Simulation summary

| Compound | System | Functional | Remark | Result |
|---|---|---|---|---|
| Cu(100) with 0.5 ML Cl in fourfold hollows, c(2×2) | reaction Mo(CO)6 → Mo(CO)5* + CO* (and then CO leaves to the gas), 1.01 nm² of surface per supercell | rev-vdW-DF2//r2SCAN+rVV10 | not checked against measurements | reaction energy before product desorption, relative to the separated reactants 0.61 eV; reaction energy including product desorption, relative to the separated reactants 0.76 eV; desorption energy of the gaseous by-product 0.15 eV |
| wurtzite CoO(0001) with 5.7 bridging OH per nm² (a model of cobalt's native oxide) | reaction O-H* + MoO2Cl2 → O-MoO2Cl* + HCl at a full inhibitor layer of acetylacetone (enol) (bound by Hacac + OH* → C5H7O2* + H2O; 2.8 per nm²), less one molecule per cell,, 1.40 nm² cell | r2SCAN+rVV10 | not checked against measurements; other bonds change too | reaction energy before product desorption, relative to the separated reactants -2.95 eV; reaction energy including product desorption, relative to the separated reactants -2.42 eV |
| model native oxide of Cu: Cu2O(100), bridging OH coverage 5.6 per nm² | reaction HfCl4 → HfCl4* (between the inhibitors) at a full inhibitor layer of 3-hexyne (bound by hexyne + H* → C6H11*; 2.8 per nm²), 1.43 nm² of surface per supercell | rev-vdW-DF2//r2SCAN+rVV10 | not checked against measurements | reaction energy before product desorption, relative to the separated reactants -1.22 eV |
| clean (0001) facet of Ru | reaction MoO2Cl2 → MoO2Cl* + Cl* at a full inhibitor layer of butanal (bound by butanal → C4H7O* + ½ H2; 3.8 per nm²), 1.57 nm² of surface per supercell | r2SCAN+rVV10 | not checked against measurements | reaction energy before product desorption, relative to the separated reactants -1.47 eV |
| amorphous HfO2 with 6.7 OH per nm² | reaction O-H* + Hf(NMe2)4 → O-Hf(NMe2)3* + HNMe2 (Hf(NMe2)4 = tetrakis(dimethylamido)hafnium) at a full inhibitor layer of dichlorodimethylsilane (bound by SiMe2Cl2 + H* → SiC2H6Cl* + HCl; 3.3 per nm²), 1.19 nm² cell | ωB97M-V//r2SCAN+rVV10 | not checked against measurements; a surface atom is drawn up, over an unknown barrier; one patch of a glass that a learned potential made | reaction energy before product desorption, relative to the separated reactants 0.74 eV; reaction energy including product desorption, relative to the separated reactants 1.30 eV |
| amorphous SiO2 with 4.1 F per nm² | reaction F* + Hf(MeCp)2Me(OMe) → Me* + Hf(MeCp)2F(OMe) (Hf(MeCp)2Me(OMe) = methoxo(methyl)bis(methylcyclopentadienyl)hafnium), 1.45 nm² cell | HSE06-D3(BJ)//r2SCAN+rVV10 | not checked against measurements; one patch of a glass that a learned potential made; the slab has a lower form | reaction energy before product desorption, relative to the separated reactants -1.51 eV; reaction energy including product desorption, relative to the separated reactants -0.76 eV; desorption energy of the gaseous by-product 0.75 eV |
| bare c-TaN(100) (distorted) | reaction MoO2(acac)2 → C10H13MoO6* + H* (by C-H scission, with the H going to the surface's N; MoO2(acac)2 = bis(acetylacetonato)dioxomolybdenum), 1.54 nm² of surface per supercell | r2SCAN+rVV10 | not checked against measurements; a structure isn't fully relaxed; other bonds change too; the ideal slab's distortion is peculiar to this cell | reaction energy before product desorption, relative to the separated reactants -7.98 eV |
| TiN(111) surface with a full O monolayer at bulk-continuation N sites, one in three O present as O-H | reaction O-H* + Hf(MeCp)2Me2 → O-Hf(MeCp)2Me* + CH4 (Hf(MeCp)2Me2 = dimethylbis(methylcyclopentadienyl)hafnium), 1.62 nm² of surface per supercell | rev-vdW-DF2//r2SCAN+rVV10 | not checked against measurements | reaction energy including product desorption, relative to the separated reactants -1.73 eV |
| bare Co(0001) | reaction C6H17N2Si* → CH2* + C5H15N2Si* at a full inhibitor layer of bis(dimethylamino)dimethylsilane (bound by SiMe2(NMe2)2 → SiC6H17N2* + ½ H2; 0.7 per nm²), 1.47 nm² cell | RPBE//r2SCAN+rVV10 | r2SCAN+rVV10 missed its lab check on layers' densities and losses; the products may lie far above their lowest places | reaction energy to the adsorbed products 0.06 eV |
| amorphous WO3 with 4.1 OH per nm² (a model of tungsten's native oxide), carrying the product of O-H* + Ru(dmbd)(CO)3 → O-Ru(CO)3(dmbd·H)* | reaction Ru(CO)3(dmbd·H)* + H2 → RuH(CO)3* + dmbd·H2, 1.46 nm² of surface per supercell | rev-vdW-DF2//r2SCAN+rVV10 | not checked against measurements; one patch of a glass that a learned potential made; the gaseous product is hardly bound there | reaction energy before product desorption, relative to the separated reactants 0.43 eV |
| model Ru native oxide: disordered RuO2 overlayer on Ru(0001), 3.8 OH per nm² | reaction hexyne → C6H10* (in which the surface's O-H bond parts; hexyne = 3-hexyne), 1.57 nm² of surface per supercell | RPBE//r2SCAN+rVV10 | not checked against measurements; its electronic state is in doubt; one patch of a glass that a learned potential made | reaction energy before product desorption, relative to the separated reactants -1.85 eV |
| W(110), with half a layer of O in threefold hollows (2×1) | reaction RuO4 → RuO3* + O*, 1.13 nm² cell | optB88-vdW//r2SCAN+rVV10 | not checked against measurements; other bonds change too | reaction energy before product desorption, relative to the separated reactants -6.48 eV |
| H-covered Si0.5Ge0.5(100)-(2×1) in which both atoms of every dimer carry one H each | reaction Ge-H* + MoOCl4 → Ge-Cl* + MoHOCl3, 1.22 nm² of surface per supercell | HSE06-D3(BJ)//r2SCAN+rVV10 with a ωB97M-V cluster correction | not checked against measurements; one random arrangement of the alloy | reaction energy before product desorption, relative to the separated reactants -0.94 eV; reaction energy including product desorption, relative to the separated reactants -0.38 eV; desorption energy of the gaseous by-product 0.56 eV |
| bare WC(0001), ending in W | reaction RuCp2 → C10H9Ru* + H* (by C-H scission; RuCp2 = bis(cyclopentadienyl)ruthenium), 0.88 nm² cell | RPBE//r2SCAN+rVV10 | not checked against measurements | energy of the adsorbed products relative to the separated reactants, with surface annealing -0.46 eV |
| hydroxyl-covered hexagonal La2O3(0001) (OH coverage 10.0 nm⁻²) | reaction MoO2Cl2 → MoO2Cl* + Cl*, 1.20 nm² of surface per supercell | ωB97M-V//r2SCAN+rVV10 | not checked against measurements; other bonds change too; the product is barely a minimum; the slab has a lower form; the surface has many forms, and lower ones may exist | reaction energy before product desorption, relative to the separated reactants -2.99 eV |
| amorphous Al2O3 surface bearing 7.2 OH groups per nm² | reaction C7H5O2* + H* → PhCOOH at a full inhibitor layer of benzoic acid (bound by PhCOOH + OH* → C7H5O2* + H2O; 4.5 per nm²), 1.11 nm² of surface per supercell | r2SCAN+rVV10 | this method missed its lab check on layers' densities and losses; one patch of a glass that a learned potential made; the slab has a lower form | reaction energy to the adsorbed products 1.03 eV; E_rxn, separated final state 1.59 eV; desorption energy of the gaseous by-product 0.56 eV |
| amorphous MoO3 surface bearing 4.1 OH groups per square nanometer, a model of the native oxide on Mo metal | reaction [C5H4N]H* + HfCl4 → [C5H4N]HfCl3* + HCl at a full inhibitor layer of pyridine (bound by pyridine → C5H4N* + H*; 2.0 per nm²), 1.46 nm² of surface per supercell | r2SCAN+rVV10 | not checked against measurements; a structure isn't fully relaxed; one patch of a glass that a learned potential made | reaction energy including product desorption, relative to the separated reactants 0.09 eV |
| clean (110) facet of Mo | reaction MoF6 → MoF5* + F* at a full inhibitor layer of butanal (bound by butanal → C4H7O* + ½ H2; 5.9 per nm²), 1.54 nm² of surface per supercell | optB88-vdW//r2SCAN+rVV10 | not checked against measurements; the inhibitors move aside, over an unknown barrier | reaction energy before product desorption, relative to the separated reactants -1.19 eV |
| β-Si3N4(0001) surface terminated with 6.0 Si-H and 6.0 NH groups per nm² | reaction Ru(dmbd)(CO)3 → Ru(dmbd)(CO)2* + CO (Ru(dmbd)(CO)3 = tricarbonyl(2,3-dimethylbutadiene)ruthenium), 1.50 nm² of surface per supercell | ωB97M-V//r2SCAN+rVV10 | not checked against measurements | reaction energy before product desorption, relative to the separated reactants 1.03 eV; reaction energy including product desorption, relative to the separated reactants 1.20 eV; desorption energy of the gaseous by-product 0.17 eV |
| hydrogen-terminated 4H-SiC(0001) surface with one H bonded to each topmost Si | reaction Si-H* + Hf(MeCp)2Me(OMe) → Si-Me* + HfH(MeCp)2(OMe) (Hf(MeCp)2Me(OMe) = methoxo(methyl)bis(methylcyclopentadienyl)hafnium), 0.98 nm² of surface per supercell | optB88-vdW//r2SCAN+rVV10 | not checked against measurements; on the hexagonally stacked one of this polytype's two terraces | reaction energy before product desorption, relative to the separated reactants -1.20 eV; reaction energy including product desorption, relative to the separated reactants -0.26 eV; desorption energy of the gaseous by-product 0.94 eV |
| hydroxylated rutile SnO2(110), with 4.7 terminal OH and 4.7 bridging OH per nm² | reaction O-[C3H9Si]* + MoO2Cl2 → O-MoO2Cl* + [C3H9Si]Cl at a full inhibitor layer of (dimethylamino)trimethylsilane (bound by SiMe3(NMe2) + H* → SiC3H9* + C2H7N; 2.3 per nm²), 1.29 nm² cell | optB88-vdW//r2SCAN+rVV10 | not checked against measurements; sensitive to the slab's thickness | reaction energy before product desorption, relative to the separated reactants -0.28 eV; reaction energy including product desorption, relative to the separated reactants 0.26 eV |
| pristine Si–Co–Si trilayer-terminated CoSi2(111) | reaction [C4H9S]* + MoCl5 → Cl* + [C4H9S]MoCl4 at a full inhibitor layer of butanethiol (bound by BuSH → C4H9S* + H*; 3.6 per nm²), 1.10 nm² of surface per supercell | optB88-vdW//r2SCAN+rVV10 | not checked against measurements; other bonds change too | reaction energy before product desorption, relative to the separated reactants -0.99 eV; reaction energy including product desorption, relative to the separated reactants 0.24 eV |
| (0001) facet of wurtzite-type ZnO bearing 5.6 bridging hydroxyl (OH) groups per square nanometer | reaction Hf(NMe2)4 → Hf(NMe2)3* + NMe2* (Hf(NMe2)4 = tetrakis(dimethylamido)hafnium) at a full inhibitor layer of (dimethylamino)trimethylsilane (bound by SiMe3(NMe2) + H* → SiC3H9* + C2H7N; 2.8 per nm²), less one molecule per cell,, 1.44 nm² of surface per supercell | r2SCAN+rVV10 | not checked against measurements; a surface atom is drawn up, over an unknown barrier; other bonds change too; the polar slab has an unscreened field | reaction energy before product desorption, relative to the separated reactants -2.03 eV |